DFT results

Ca3CTe (Pm-3m) by PET-MAD-S 1.6 (machine-learned potential) => polycrystalline longitudinal elastic wave velocity vl 5.593 km/s, aggregate shear-wave velocity VS 3.470 km/s, Debye temperature from elastic constants 390.1 K